First-principles data

orthorhombic Nb3V(111) slab [Cmcm]
functional: r2SCAN
E_vac − EF: 4.05 eV

double perovskite La2NiOsO6
functional: r2SCAN
B0: 170 GPa

hexagonal BaPd3Cu2(21-31) slab [P6/mmm]
functional: PBEsol
γ_surf: 1.37 J/m2

orthorhombic HfZnAl [Imma]
functional: r2SCAN
density: 9.09 g/cc
energy relative to competing phases: -7 meV atom⁻¹
cohesive energy of the solid: 4.27 eV/atom
total density of states (TDOS) at EF: 0.51 per eV per atom

tetragonal La5AuTe4(100) slab [I4/m]
functional: r2SCAN+rVV10
γ_surf: 0.83 J/m2

monoclinic Ba2SrWO6 [C2/m]
functional: G0W0 with the Bethe-Salpeter equation (from r2SCAN)
remark: estimated for the indirect exciton, with the direct one at 3.94 eV
computed G0W0+BSE optical gap: 3.81 eV

triclinic Y15Bi16NiO48 [P1]
functional: r2SCAN
remark: the magnetic order is undecided
magnetization M: 0.04 Bohr magnetons per atom

tetragonal Rb2Pt2Ge [I4/mmm]
functional: optB86b-vdW
magnetization M: 0.00 Bohr magnetons per atom

triclinic KSb2Se4(10-1) slab [P-1]
functional: r2SCAN+rVV10
γ_surf: 0.24 J/m2

orthorhombic LaAuTl2 [Cmcm]
functional: r2SCAN+rVV10
enthalpy of formation: -0.49 eV/atom

ZrZn11 [I41/amd]
functional: r2SCAN
density: 7.64 g/cc
energy relative to competing phases: 45 meV atom⁻¹
cohesive energy of the solid: 1.94 eV/atom
total density of states (TDOS) at EF: 0.23 per eV per atom

triclinic La4MgMo2O12 [P-1]
functional: r2SCAN+U
B0: 145 GPa